- Sc3Hf (space group Pmmn): MACE-MPA-0 (machine-learned potential) bulk elastic modulus 61 GPa